Calculated properties

Formula & Symmetry & Functional & Formation energy [eV/atom] \\
\hline
MgMoIr$_2$ & #123 & DFT-r2SCAN & -0.36 \\